LaCu$_{2}$ [P6/mmm], 2.5 GPa by optB88-vdW => DOS within ~0.2 eV of E$_{F}$ 0.610 states/eV per atom, mean Fermi velocity ⟨v$_{F}$⟩ 5.468 10⁵ m/s